{"compound": "AlCo₂Ta₂(100) surface", "space_group": "P4/mbm", "system": "t_film = 10.2 Å", "method": "AM05", "remark": "doubtful: it includes the strain energy of another functional's geometry", "surface energy [J/m2]": 3.1}
{"compound": "Au₂ScMg(101̄0) surface", "space_group": "P6₃/mmc", "system": "t_film = 11.8 Å", "method": "vdW-DF2", "remark": "doubtful: it includes the strain energy of another functional's geometry", "surface energy [J/m2]": 1.3}
{"compound": "Ba2SnBi2", "space_group": "Immm", "system": "(001) surface, 15.3 Å film", "method": "r²SCAN", "surface energy [J/m2]": 0.7}
{"compound": "MoNb₅(010) surface", "space_group": "Cmmm", "system": "t_film = 6.8 Å", "method": "LDA (VWN)", "remark": "doubtful: it includes the strain energy of another functional's geometry", "surface energy [J/m2]": 2.6}
{"compound": "HfTlS₂F(010) surface", "space_group": "P2₁/m", "system": "t_film = 12.7 Å", "method": "r²SCAN", "surface energy [J/m2]": 0.5}
{"compound": "ordered In₀.₄Al₀.₆P₀.₆Sb₀.₄(112̄0) surface", "space_group": "R3m", "system": "t_film = 8.3 Å", "method": "LDA (VWN)", "remark": "doubtful: it includes the strain energy of another functional's geometry", "surface energy [J/m2]": 0.6}
{"compound": "AgCeSi₂(001) surface", "space_group": "Cmcm", "system": "t_film = 8.3 Å", "method": "vdW-DF2", "remark": "doubtful: it includes the strain energy of another functional's geometry", "surface energy [J/m2]": 0.9}
{"compound": "MgRb₂Cl₂Br₂(100) surface", "space_group": "I4/mmm", "system": "t_film = 12.5 Å", "method": "PBEsol", "surface energy [J/m2]": 0.2}
{"compound": "W₃Nb₄(0001) surface", "space_group": "R3̄m", "system": "t_film = 13.0 Å", "method": "MACE-MPA-0 (machine-learned potential)", "surface energy [J/m2]": 3.3}
{"compound": "ordered CdS₀.₂Se₀.₂Te₀.₆(010) surface", "space_group": "Cm", "system": "t_film = 8.9 Å", "method": "r²SCAN", "surface energy [J/m2]": 0.3}
{"compound": "Hf₂CSe(112̄0) surface", "space_group": "R3m", "system": "t_film = 10.1 Å", "method": "HSE03", "remark": "doubtful: it includes the strain energy of another functional's geometry", "surface energy [J/m2]": 2.2}
{"compound": "RuYO₄(001) surface", "space_group": "P2₁/c", "system": "t_film = 3.6 Å", "method": "HISS+SOC", "remark": "doubtful: it includes the strain energy of another functional's geometry", "surface energy [J/m2]": 0.9}
{"compound": "MgSrBaAs₂(100) surface", "space_group": "Cmc2₁", "system": "t_film = 6.8 Å", "method": "r²SCAN", "surface energy [J/m2]": 0.9}
{"compound": "ordered Cd₀.₄Hg₀.₆S₀.₄Te₀.₆(112̄0) surface", "space_group": "R3m", "system": "t_film = 6.6 Å", "method": "PBEsol", "surface energy [J/m2]": 0.2}
{"compound": "rutile-type SiO₂(101) surface", "system": "t_film = 9.0 Å", "method": "MACE-MPA-0 (machine-learned potential)", "surface energy [J/m2]": 1.7, "lab value": "SiO2 (phase not stated): mean surface energy = 0.287 J/m² (surface free energy in vacuo)"}
{"compound": "CrCuSr₂O₃S(100) surface", "space_group": "P4/nmm", "system": "t_film = 5.8 Å", "method": "PET-OMat-S (machine-learned potential)", "surface energy [J/m2]": 0.8}